Simulation summary

## porous OSG (SiCOH) with CH3/Si = 2/3 (Si27C18O45H54 cell), one CO2 molecule, lowest-energy solute site in one amorphous cell, centred 2.5 Å from the nearest atom of the solute-free host, minimum solute–host separation r(C–H) = 2.78 Å
PBE0-D3(BJ) on r2SCAN+rVV10 geometries results
remark: not checked against measurements; the glass is a bond-switching model
incorporation energy relative to the isolated gas species (negative if bound): -0.32 eV

## hydrogenated amorphous silicon carbonitride (SiCN:H) with 39% H (modelled as Si36N22C28H54), one triplet O2 molecule, at one cell's lowest site, centred 2.79 Å from the nearest atom of the undisturbed glass, closest contact O to H 2.67 Å
r2SCAN on r2SCAN+rVV10 geometries results
remark: not checked against measurements; the glass is a bond-switching model; the search can miss sites where the gas takes an electron or reacts
incorporation energy relative to the isolated gas species (negative if bound): -0.09 eV

## C1 Hf1 in Fm-3m, no. 225, Cu-on-Hf substitution
r²SCAN results
remark: not checked against measurements
solution energy of Cu relative to bulk Cu and bulk Hf: 7.28 eV

## added Au atom in a-Si:H (H content 10 at.%), charge state q = 0, lowest-energy site per supercell, averaged over supercells
PBEsol on r2SCAN geometries results
remark: not checked against measurements; a learned potential made the glass; charge or spin leaves the guest in some cells; the glass settled further in some cells
solution energy with respect to elemental bulk Au: -0.14 eV
solution energy relative to a free Au atom: -3.87 eV

## Al3 Ti1 in I4/mmm, no. 139, C interstitial, C incorporated from CH4 with loss of H2, at its preferred site coordinated to 4 Al and 2 Ti
PBEsol on rescaled r2SCAN geometries results
remark: not checked against measurements
dissolution energy neglecting zero-point vibrations: 1.71 eV
energy of solution corrected for zero-point vibrations using r2SCAN frequencies: 1.17 eV

## Mo in Im-3m, interstitial C, most stable site, C next to 6 Mo, C taken from diamond
r²SCAN results
remark: this method missed its lab check on heats of solution
dissolution energy neglecting zero-point vibrations: 1.42 eV

## excess Ga atom in non-crystalline Al2O3, charge state q = 0, lowest-energy site per supercell, averaged over supercells
DD-PBE0 on r2SCAN geometries results
remark: not checked against measurements; a learned potential made the glass; charge or spin leaves the guest in some cells; an electronic state is unsure
solution energy relative to a free Ga atom: 0.06 eV

## Si2N2O in the amorphous state, one triplet O2 molecule, most stable site in a single supercell, center 2.42 Å from the nearest unperturbed host atom, shortest guest–host distance d(O–O) = 2.54 Å
r2SCAN+rVV10 results
remark: not checked against measurements; a learned potential made the glass; the search can miss sites where the gas takes an electron or reacts
incorporation energy relative to the isolated gas species (negative if bound): 0.30 eV
E_sol(with ZPE) − E_sol(without ZPE): 0.05 eV